β-Si3N4, nitrogen vacancy, charge -3, on the N site with 3 Si at 1.73 to 1.74 Å, atom: N with 3 Si at 1.67 to 1.87 Å, 3.0 Å from the defect by r2SCAN meta-GGA (remark: the vacancy's electrons may be shared out unevenly) → ground-state Bader charge of N -2.32 e, N Bader charge variation ΔQ with respect to the perfect lattice -0.01 e
GaN, hydrogen at an interstitial site complexed with a phosphorus-for-nitrogen substitution, charge -1, atom: N with 4 Ga at 1.91 to 1.99 Å, 2.4 Å from the defect by r2SCAN meta-GGA → ground-state Bader charge of N -1.61 e, N Bader charge variation ΔQ with respect to the perfect lattice 0.00 e
dried amorphous SiO2, with strained, exposed Si and 1.4 free OH per nm², N atom (in C9H17N2Zr; bonded to 2 C and Zr; N-C 1.44 to 1.45 Å, N-Zr 2.05 Å) of reacted ZrCp(NMe2)3 (split into C9H17N2Zr (on O) and C2H6N (on Si)), coverage 0.69 per nm² by r2SCAN on r2SCAN+rVV10 geometries (remark: one small patch, and a learned potential made the glass; the surface is metastable, as it has a lower form; other products may be lower) → ground-state Bader charge of N -1.28 e, Bader charge on N in the core-hole state, including the charge of the hole -1.21 e, Bader electrons gained by the adsorbate upon core-hole creation (overestimates the charge transfer) 0.10
bare TiN (100) substrate, N atom (bonded to N and O, and to Ti of the surface) of intact adsorbed N2O, coverage 0.86 per nm² by r2SCAN on r2SCAN+rVV10 geometries (remark: at best metastable, as a reacted form is lower) → ground-state Bader charge of N -0.11 e, Bader charge on N in the core-hole state, including the charge of the hole -0.52 e, Bader electrons gained by the adsorbate upon core-hole creation (overestimates the charge transfer) 0.91
bare monoclinic HfO2(-111), N atom (bonded to 2 C, and to Hf of the surface) of intact adsorbed pyridine, coverage 0.76 per nm² by r2SCAN on r2SCAN+rVV10 geometries → ground-state Bader charge of N -1.37 e, Bader charge on N in the core-hole state, including the charge of the hole -1.22 e, Bader electrons gained by the adsorbate upon core-hole creation (overestimates the charge transfer) 0.18
bare CoSi2(111), ending in a Si-Co-Si trilayer, N atom (bonded to 2 C and Hf) of intact adsorbed Hf(NEtMe)4, coverage 0.91 per nm² by r2SCAN on r2SCAN+rVV10 geometries → ground-state Bader charge of N -1.26 e
Mo(110), with half a layer of O in threefold hollows (2×1), N atom (bonded to 3 C; one of 2 alike) of intact adsorbed 1,3-dimethylimidazol-2-ylidene, coverage 0.89 per nm² by r2SCAN on r2SCAN+rVV10 geometries → ground-state Bader charge of N -1.33 e, Bader charge on N in the core-hole state, including the charge of the hole -1.22 e, Bader electrons gained by the adsorbate upon core-hole creation (overestimates the charge transfer) 0.65
bare AlN(10-10), surface N atom (bonded to 4 Al; 0.1 Å below the adsorbate-free surface's top heavy atom) beside the adsorbed product of the step MoO2Cl2 → MoO2Cl* + Cl*, coverage 1.08 per nm² by r2SCAN on r2SCAN+rVV10 geometries (remark: the product may have lower forms) → ground-state Bader charge of N -2.39 e, Bader charge on N in the core-hole state, including the charge of the hole -1.75 e
a-Al2O3 functionalized with OH at 7.2 groups/nm², N atom (in C8H25MoN4; bonded to H, 2 C and Mo; donating an H bond to O) of reacted Mo(NMe2)4 (turned into C8H25MoN4 (with H from the slab, on O)), coverage 0.90 per nm² by r2SCAN on r2SCAN+rVV10 geometries (remark: one small patch, and a learned potential made the glass; the surface is metastable, as it has a lower form; other products may be lower) → ground-state Bader charge of N -1.23 e, Bader charge on N in the core-hole state, including the charge of the hole -1.24 e, Bader electrons gained by the adsorbate upon core-hole creation (overestimates the charge transfer) 0.11
bare Ru(0001) surface, N atom (bonded to 3 C, and to Ru of the surface; one of 2 alike) of intact adsorbed 1,3-dimethylimidazol-2-ylidene, coverage 0.99 per nm² by r2SCAN on r2SCAN+rVV10 geometries → ground-state Bader charge of N -1.18 e, Bader charge on N in the core-hole state, including the charge of the hole -1.17 e, Bader electrons gained by the adsorbate upon core-hole creation (overestimates the charge transfer) 0.81